- AgCuIn4 in I422, lithium substitutional on silver, 1 out of 4: DFT-PBEsol density of states within about 0.4 eV of the Fermi energy 0.373 states/eV per atom
- Pd2Te2SeS in Pm: DFT-PBE density of states within about 0.4 eV of the Fermi energy 0.431 states/eV per atom
- V6AlSb in Pm-3: DFT-PBE density of states within about 0.4 eV of the Fermi energy 1.205 states/eV per atom
- PbSnSe2Te in R3m, neutral antisite lead on the tin sublattice, simulation box of 35 atoms: DFT (LDA) density of states within about 0.4 eV of the Fermi energy 0.504 states/eV per atom
- HfTaC2 in R-3m: SCAN density of states within about 0.4 eV of the Fermi energy 0.231 states/eV per atom
- TiNb2Al9 in C2/m, neutral niobium monovacancy, simulation box of 36 atoms: DFT-PBE density of states within about 0.4 eV of the Fermi energy 0.304 states/eV per atom
- L10 PdPt in P4/mmm, neutral antisite platinum on the palladium sublattice, simulation box of 32 atoms: DFT-r2SCAN (remark: doubtful) density of states within about 0.4 eV of the Fermi energy 1.486 states/eV per atom
- Ti3Co3Ge2Si in P3, neutral Ge vacancy (next to 6 Co and 3 Ti), 27-atom cell: DFT-PBEsol density of states within about 0.4 eV of the Fermi energy 0.804 states/eV per atom
- PbSiGe2 in R3m, gallium substitutional on lead, 25% Ga substitution: DFT (LDA) density of states within about 0.4 eV of the Fermi energy 0.145 states/eV per atom
- TaNbAl6 in Cmmm: DFT-PBEsol density of states within about 0.4 eV of the Fermi energy 0.168 states/eV per atom
- Ti7C3N4 in R3m: DFT-r2SCAN density of states within about 0.4 eV of the Fermi energy 0.310 states/eV per atom
- TiVO4 in Cm: DFT-PBE density of states within about 0.4 eV of the Fermi energy 0.290 states/eV per atom, spin polarization around the Fermi energy 93.38 %, largest local spin magnetic moment μ_spin 0.906 Bohr magnetons, excess enthalpy over a mechanical mixture of C2/m VO2 and C2/m TiO2 19.22 meV per atom